Calculated properties

Formula  Case  Method  Remark  Result
bare TiN(100)  surface Ti atom (bonded to 5 N, and to O of the adsorbate; 0.1 Å below the adsorbate-free surface's top heavy atom) beside intact adsorbed BuOH, coverage 0.86 per nm²  PBEsol ΔSCF on r2SCAN+rVV10 geometries  its lab check passed, but had no case like this  Ti 2p3/2 binding energy shift relative to the substrate peak 0.13 eV
clean C54-TiSi₂(001) slab  surface Ti atom (bonded to 7 Si, and to Cl of the adsorbate; 0.1 Å above the adsorbate-free surface's top heavy atom) beside reacted HCl (split into Cl (on Ti) and H (on Si and Ti)), surface coverage 0.64 nm⁻²  r2SCAN ΔSCF on r2SCAN+rVV10 geometries  its lab check passed, but had no case like this; the thin slab distorts; the surface is metastable, as it has a lower form; includes a rearrangement of the slab; other products may be lower  Ti 2p3/2 binding energy shift relative to the substrate peak 0.70 eV; Ti 2p3/2 CLS in the initial-state approximation, relative to the substrate peak 1.05 eV; screening component of the substrate-referenced titanium 2p3/2 binding-energy shift -0.35 eV